{"formula": "gas-phase reaction HfCl3(StBu) → HfCl3(SH) + Me2C=CH2", "xc": "transition-state theory on ωB97M-V//PBE0-D3(BJ)", "remark": "not checked against measurements", "log10 of the high-pressure-limit rate constant in s⁻¹ at 200 °C": -4.1, "log10 of the high-pressure-limit rate constant in s⁻¹ at 300 °C": -0.9, "log10 of the high-pressure-limit rate constant in s⁻¹ at 400 °C": 1.4}
{"formula": "gas-phase reaction Ti(OiPr)4 → Ti(OH)(OiPr)3 + propene", "xc": "transition-state theory on r2SCAN-D4//PBE0-D3(BJ)", "remark": "not checked against measurements", "log10 of the high-pressure-limit rate constant in s⁻¹ at 200 °C": -11.5, "log10 of the high-pressure-limit rate constant in s⁻¹ at 300 °C": -7.0, "log10 of the high-pressure-limit rate constant in s⁻¹ at 400 °C": -3.8}
{"formula": "gas-phase reaction Se(NEt2)2 → Se(NHEt)(NEt2) + C2H4", "xc": "transition-state theory on r2SCAN-D4//PBE0-D3(BJ)", "remark": "not checked against measurements", "log10 of the high-pressure-limit rate constant in s⁻¹ at 200 °C": -13.5, "log10 of the high-pressure-limit rate constant in s⁻¹ at 300 °C": -8.8, "log10 of the high-pressure-limit rate constant in s⁻¹ at 400 °C": -5.5}
{"formula": "the gas-phase reaction AlH2(NHtBu) → AlH2(NH2) + Me2C=CH2", "xc": "transition-state theory on ωB97M(2)//PBE0-D3(BJ)", "remark": "not checked against measurements", "log10 of the high-pressure-limit rate constant in s⁻¹ at 200 °C": -21.7, "log10 of the high-pressure-limit rate constant in s⁻¹ at 300 °C": -15.5, "log10 of the high-pressure-limit rate constant in s⁻¹ at 400 °C": -11.1}
{"formula": "gas-phase reaction Sc(NMe2)3 → ScH(NMe2)2 + MeN=CH2", "xc": "transition-state theory on PBE0-D3(BJ)", "remark": "not checked against measurements; the saddle lies below the separated products", "log10 of the high-pressure-limit rate constant in s⁻¹ at 200 °C": -3.3, "log10 of the high-pressure-limit rate constant in s⁻¹ at 300 °C": 0.7, "log10 of the high-pressure-limit rate constant in s⁻¹ at 400 °C": 3.4}
{"formula": "gas-phase reaction SnH3(NCO) → SnH2 + HNCO", "xc": "transition-state theory on PBE0-D3(BJ)", "remark": "not checked against measurements", "log10 of the high-pressure-limit rate constant in s⁻¹ at 200 °C": -9.3, "log10 of the high-pressure-limit rate constant in s⁻¹ at 300 °C": -5.3, "log10 of the high-pressure-limit rate constant in s⁻¹ at 400 °C": -2.5}
{"formula": "gas-phase reaction SbH2(iPr) → SbH + C3H8", "xc": "transition-state theory on r2SCAN-D4//PBE0-D3(BJ)", "remark": "not checked against measurements; the products need a change of spin", "log10 of the high-pressure-limit rate constant in s⁻¹ at 200 °C": -4.8, "log10 of the high-pressure-limit rate constant in s⁻¹ at 300 °C": -1.6, "log10 of the high-pressure-limit rate constant in s⁻¹ at 400 °C": 0.6}
{"formula": "gas-phase reaction InMe2(nPr) → InHMe2 + propene", "xc": "transition-state theory on ωB97M(2)//PBE0-D3(BJ)", "remark": "not checked against measurements", "log10 of the high-pressure-limit rate constant in s⁻¹ at 200 °C": -3.6, "log10 of the high-pressure-limit rate constant in s⁻¹ at 300 °C": -0.7, "log10 of the high-pressure-limit rate constant in s⁻¹ at 400 °C": 1.3}
{"formula": "gas-phase reaction AsH2(tBu) → AsH + isobutane", "xc": "transition-state theory on CCSD(T)//PBE0-D3(BJ)", "remark": "not checked against measurements; the products need a change of spin", "log10 of the high-pressure-limit rate constant in s⁻¹ at 200 °C": -9.1, "log10 of the high-pressure-limit rate constant in s⁻¹ at 300 °C": -5.1, "log10 of the high-pressure-limit rate constant in s⁻¹ at 400 °C": -2.3}
{"formula": "gas-phase reaction MoHF5 → MoF4 + HF", "xc": "transition-state theory on ωB97M-V//PBE0-D3(BJ)", "remark": "not checked against measurements; the products need a change of spin", "log10 of the high-pressure-limit rate constant in s⁻¹ at 200 °C": 6.5, "log10 of the high-pressure-limit rate constant in s⁻¹ at 300 °C": 7.7, "log10 of the high-pressure-limit rate constant in s⁻¹ at 400 °C": 8.6}
{"formula": "gas-phase reaction SeH(OH) → Se + H2O", "xc": "transition-state theory on ωB97M(2)//PBE0-D3(BJ)", "remark": "not checked against measurements; the products need a change of spin", "log10 of the high-pressure-limit rate constant in s⁻¹ at 200 °C": -6.6, "log10 of the high-pressure-limit rate constant in s⁻¹ at 300 °C": -3.2, "log10 of the high-pressure-limit rate constant in s⁻¹ at 400 °C": -0.7}
{"formula": "gas-phase reaction Si(NMe2)3(OEt) → SiH(NMe2)3 + MeCHO", "xc": "transition-state theory on ωB97M(2)//PBE0-D3(BJ)", "remark": "not checked against measurements", "log10 of the high-pressure-limit rate constant in s⁻¹ at 200 °C": -20.5, "log10 of the high-pressure-limit rate constant in s⁻¹ at 300 °C": -14.6, "log10 of the high-pressure-limit rate constant in s⁻¹ at 400 °C": -10.5}
{"formula": "gas-phase reaction SiCl3(O2CH) → SiHCl3 + CO2", "xc": "transition-state theory on ωB97M-V//PBE0-D3(BJ)", "remark": "not checked against measurements", "log10 of the high-pressure-limit rate constant in s⁻¹ at 200 °C": -13.8, "log10 of the high-pressure-limit rate constant in s⁻¹ at 300 °C": -9.1, "log10 of the high-pressure-limit rate constant in s⁻¹ at 400 °C": -5.8}
{"formula": "the gas-phase reaction Hf(OEt)4 → HfH(OEt)3 + MeCHO", "xc": "transition-state theory on PBE0-D3(BJ)//ωB97M-V", "remark": "not checked against measurements; the saddle lies below the separated products", "log10 of the high-pressure-limit rate constant in s⁻¹ at 200 °C": -10.7, "log10 of the high-pressure-limit rate constant in s⁻¹ at 300 °C": -6.6, "log10 of the high-pressure-limit rate constant in s⁻¹ at 400 °C": -3.7}
{"formula": "gas-phase reaction SiMe3(NHtBu) → SiMe3(NH2) + Me2C=CH2", "xc": "transition-state theory on PBE0-D3(BJ)", "remark": "not checked against measurements", "log10 of the high-pressure-limit rate constant in s⁻¹ at 200 °C": -18.6, "log10 of the high-pressure-limit rate constant in s⁻¹ at 300 °C": -13.0, "log10 of the high-pressure-limit rate constant in s⁻¹ at 400 °C": -9.1}
{"formula": "gas-phase reaction Hf(nBu)(NMe2)3 → HfH(NMe2)3 + C4H8", "case": "C4H8: 1-butene", "xc": "transition-state theory on PBE0-D3(BJ)", "remark": "not checked against measurements", "log10 of the high-pressure-limit rate constant in s⁻¹ at 200 °C": -2.4, "log10 of the high-pressure-limit rate constant in s⁻¹ at 300 °C": 0.2, "log10 of the high-pressure-limit rate constant in s⁻¹ at 400 °C": 2.1}